Calculated properties

Q: What does CCSD(T)//ωB97X-D3(BJ) give for the gas-phase ion-pair formation e⁻ + Y(NHMe)3 → Y(NHMe)2⁺ + NHMe⁻ + e⁻ (remark: not checked against measurements)?
A: The thermochemical threshold energy at 0 K is 8.74 eV.